First-principles data

Formula, Symmetry, Case, Theory, Density of states within about 0.2 eV of the Fermi level [states/eV per atom], Energy relative to the unstrained cell [meV/atom], "Mean in-plane stress, positive in tension [GPa]"
NbW2, I4/mmm, -0.8% biaxial strain in the (001) plane, PBE, 0.413, 3.309, -3.823